First-principles data

formula, case, functional, remark, "binding energy (positive if bound) relative to a free SH radical, Fermi level at the VBM of Al0.25Ga0.75N [eV]"
"near-interface Ga dangling bond (3 × N back bonds) with SH added, SiO2 on polar Al0.25Ga0.75N faces", "0.6 Å from interface 1 on the Al0.25Ga0.75N side, metal-face Al0.25Ga0.75N(0001) in contact with SiO2", hybrid DFT (HSE06), "one site in one model; the site was built around H, so may be tight; a lower structure may be missing; the passivant also bonds to other atoms; the passivant doesn't stay bonded at the defect; the defect moves or rebonds away from this site; not checked against measurements", 1.92